formula	space group	functional	mixing enthalpy with respect to P63/mmc Nb2AlC and P63/mmc Nb2SiC [meV per atom]
Nb6AlSi2C3	Cmcm	MS0	11.77
Nb12AlSi5C6	P-62m	MS0	5.982